DFT results

RPBE//rev-vdW-DF2 gives Mo(acac)3(ads) → Mo(CH$_3$C(O)CC(CH$_3$)O)(acac)2(ads) + H(ads) on Al-precovered Mo(110) (14.3 Al/nm²) (1.75 nm² cell, acac: acetylacetonate) a transition-state level on the energy profile, with the gas-phase reactant as zero of 1.72 eV.
transition-state theory on RPBE predicts that a single Au adatom at a close-packed step of Ni(100) (remark: the same calculation in r2SCAN+rVV10 missed its lab check on barriers) has a k$_{terrace}$ per path for hopping (T = 25 °C) of 38000 s⁻¹, a k$_{terrace}$ per path for hopping (T = 100 °C) of 1.3e+06 s⁻¹, a k$_{terrace}$ per path for hopping (T = 250 °C) of 7.3e+07 s⁻¹ and a k$_{terrace}$ per path for hopping (T = 400 °C) of 6.9e+08 s⁻¹.
RPBE predicts that a single Hf adatom at a close-packed step on vicinal V(110) has an energy change for attachment to the step from the lower terrace, relative to the terrace site of -0.909 eV.
one-shot HSE06 on r2SCAN+rVV10 orbitals and geometries predicts that a free-standing (211) slab of antipolar orthorhombic (Pbca) Hf$_{0.5}$Zr$_{0.5}$O$_2$ with 5 cation layers (indexed on a 10.0 × 5.2 × 5.1 Å cell, Hf and Zr in alternate planes, at -1.5% biaxial strain, bare) (remark: not checked against measurements; the k-mesh can miss a band edge) has an ionization energy of the surface with the higher vacuum level of 7.93 eV, an E$_{vac}$ − E$_{VBM}$ at the surface with the lower E$_{vac}$ of 7.87 eV, a χ (face with higher E$_{vac}$) of 2.64 eV, an electron affinity E$_{ea}$ of the termination with the lower vacuum energy of 2.58 eV and a calculated energy band gap (counting any surface states) of 5.29 eV.
r2SCAN+rVV10 predicts that the short-circuited TiN(111)/wz-Al$_{0.67}$Sc$_{0.33}$N(0001)/TiN(111) heterostructure with each electrode terminated by its Ti plane (8 cation planes thick, ordered alloy with zigzag chains of the rarer cation, rock-salt TiN strained to fit the film, single domain, with Si in place of all the outermost cations at its top interface, at the top electrode) (remark: this method missed its lab check; the electrode is strained by up to 5.6%; an interface reacted; carriers spilled into the film in r2SCAN+rVV10, so barriers and fields reflect a pinned band edge, not the interface; includes any change in the interface's bonding) has an n-type Schottky barrier for P away from the electrode relative to P toward it of -2.34 eV and an effective interfacial screening length of -0.086 Å.
harmonic transition-state theory on optB88-vdW//rev-vdW-DF2 predicts that the reaction Al(dmap)(CH3)2* → Al(CH3)2* + dmap* on Al/Cu-terminated θ-CuAl2(101) (dmap: 1-dimethylamino-2-propoxide) (remark: the same calculation in rev-vdW-DF2 missed its lab check on barriers; DFT didn't follow the whole path) has a log₁₀ of the forward rate constant k$_f$ (s⁻¹) at 200 °C of 4.4, a log₁₀ of the forward rate constant k$_f$ (s⁻¹) at 300 °C of 5.8, a log₁₀ of the forward rate constant k$_f$ (s⁻¹) at 400 °C of 6.8, a log10 of the site-normalized backward rate constant in s⁻¹ at unit coverages, 300 °C of 6.2 and a log₁₀ of the surface reaction probability per collision from the gas phase at 300 °C of 0.0.
B3LYP-D4/C-PCM gives the fourth transition state in the aqueous cleavage of the Si-O bond of Si(OSiH3)2(O⁻)-OSiH3 (a cluster model of SiO2 in an alkali) by water (helped by H3PO4) (3 further explicit waters, etchant at 1 mol/L, associative path; at this point: Si-O breaks) a Si(central)–O(leaving) bond length of 2.219 Å and a magnitude of the imaginary vibrational frequency of 87 cm⁻¹.
r2SCAN-D4//ωB97X-D3(BJ) predicts that electron-impact ion-pair formation from the gas-phase CoCl$_2$–tetrahydrofuran adduct, giving CoCl$_2$⁻ and the THF radical cation with the electron scattered (thf: tetrahydrofuran) (remark: not checked against measurements) has a 0 K thermochemical limit for the reaction of 7.38 eV.
ωB97M-V/SMD//B3LYP-D4 with no outer waters gives aqueous [RuO(C3H2O4)(H2O)3] (octahedral, triplet, ligand bound by 2 carboxyl O; ligand, in any protonation state: malonate) an IAO net charge q(Ru) of 1.45 e, a q$_{IAO}$(mal) of -1.32 e, an average IAO charge per water ligand of 0.17 e, an intrinsic atomic orbital (IAO) partial charge of the oxo ligand of -0.64 e, an IAO charge on the most positive H of 0.446 e and an atomic spin population of ruthenium of 1.22.
harmonic transition-state theory on RPBE//rev-vdW-DF2 gives the surface reaction AlH(CH$_3$)Cl* → Al(CH$_3$)Cl* + H* over η2-CuAl(001) (Al/Cu termination, b < c < a setting) a log₁₀ of the forward rate constant k$_f$ (s⁻¹) at 200 °C of 5.8, a log₁₀ of the forward rate constant k$_f$ (s⁻¹) at 300 °C of 7.1, a log₁₀ of the forward rate constant k$_f$ (s⁻¹) at 400 °C of 8.0, a log10 of the site-normalized backward rate constant in s⁻¹ at unit coverages, 300 °C of 8.8 and a log₁₀ of the surface reaction probability per collision from the gas phase at 300 °C of -0.1.
PBE0-D3(BJ) on r2SCAN+rVV10 geometries gives the reaction Si-F + H2S → Si-SH + HF of one molecule with one Si-F bond in fluorosilicate glass (SiOF) with 7% F (modelled as Si36F8O68) (at one 1.58 Å bond picked as typical, with the attacked Si bonded to F at 1.58, O at 1.60, O at 1.62 and O at 1.62 Å, and the leaving F to 1 Si) (remark: the glass is a bond-switching model) a calculated electronic gap of the cell at k = 0 before the gas molecule enters of 8.41 eV, a calculated Γ-point electronic gap of the cell in the initial state (molecule in place, not yet reacted) of 6.13 eV, a calculated Γ-point band gap of the cell at the transition state of 7.78 eV and a calculated Γ-point band gap of the product supercell of 6.67 eV.
HSE06 gives Ca incorporated on the Zr sublattice in monoclinic ZrO$_2$ [P2$_1$/c, no. 14] (charge -1, spin 1/2, about C1 symmetry, nucleus: O with 3 Zr at 2.05 to 2.22 Å, 2.68 Å from the atom with the most spin) (remark: this charge is never the stable one) a l = 1 component of the spin population in the atom's PAW sphere of 0.051 electrons.